compound & space group & system & method & remark & result \\
\hline
diamond-cubic Si & - & vacancy-mediated gallium diffusion on the silicon sublattice, net charge 0, unpaired electrons: 1 & RPA+ on r2SCAN's orbitals & r2SCAN's gap at that k-point is only 0.24 eV in one structure, and the RPA is unsure at small gaps; The program warned of lost_moment and saved_state_not_lowest; this method missed its lab check & E$_{mig}$ for diffusion in three dimensions 1.32 eV \\
Gd2SiCl2 & P-3m1 & - & r2SCAN+rVV10 & - & lattice strain on going from bulk to free-standing monolayer -0.4 %; layer-to-layer distance in the crystal 9.15 Å; minimum interlayer atom–atom distance 3.65 Å \\
Bi2SiO5 & Cmc21 & O vacancy, site 8b at 0.25 0.49 0.22, in the growth that favours it most & r2SCAN with HSE06 band edges & further charges may be stable & formation energy at the VBM for charge state +2 -3.51 eV; formation energy at the VBM for charge state +1 -0.77 eV; formation energy at the VBM for charge state 0 1.63 eV \\
Ba$_2$Ca(BO$_3$)$_2$ & C2/m, #12 & (001) surface plane, outermost layer Ba, subsurface 2 O, from the bulk band edges & r²SCAN & - & EA -0.52 eV \\